First-principles data

compound, system, theory, remark, highest filled level relative to the wurtzite phase's (aligned at the anions) [eV], lowest empty level relative to the wurtzite phase's (aligned at the anions) [eV]
"layered hexagonal AlN alloyed with Y (4.17% of the cation sublattice), flat layers imposed", "0 GPa, Al46Y2N48 quasirandom supercell, single configuration", HSE06 on r2SCAN+rVV10 geometries, not checked against measurements, 1.22, 0.25